- TiW4 (space group I4/m): HISS volume per atom 15.7 Å^3/atom
- Mg2Pd6B (space group Fm-3m), +3% uniaxial strain along [110]: MS-PBEl volume per atom 14.6 Å^3/atom